Calculated properties

Calculations on ScSb3Se4TeS (Pm) with LC-ωPBE (remark: doubtful: it includes the strain energy of another functional's geometry) yield an enthalpy of mixing ΔH_mix from the Pm end members ScSb3Se4Te2 and ScSb3Se4S2 of -3.064 meV per atom. With HSE06, we obtain for RuCo2Ni (P4/mmm) a largest on-site spin moment of 2.155 μ_B. Calculations on a (110) slab of Sc2Zr2Ag (I4/mmm) (film 6.7 angstroms in thickness) with r2SCAN+D3(BJ) yield an E_vac − EF of 3.3 eV. With HSE12s, we obtain for a neutral vacant Hf site (next to 4 Se and 2 Te) in a sheet of HfSeTe (supercell of 27 atoms) (remark: doubtful) an E_vac − E_VBM of 5.8 eV. Calculations on La4IrPdTe2 (P2/m) with HSE06 yield a density of states within about 0.4 eV of the Fermi energy of 0.522 states/eV per atom. With r2SCAN, we obtain for Pb substituting for Nb in NbPdSi (Pnma) (12.5% Pb) a density of states within about 0.4 eV of the Fermi energy of 0.563 states/eV per atom. With SevenNet-0 (machine-learned potential), we obtain for Sc2VAlO6 (R3) a c44 of 50.10 GPa and a Hill-averaged Poisson ratio of 0.351. Calculations on a neutral Sc vacancy (11-fold site) in Sc4RuRh2Sn (R-3m) (32-atom cell) with r2SCAN yield a density of states within about 0.4 eV of the Fermi energy of 0.516 states/eV per atom.